formula; space group; system; functional; density of states within about 0.2 eV of the Fermi energy [states/eV per atom]
Ti2NbSi6; C222; (001) surface, 19.7 Å film; BEEF-vdW; 0.460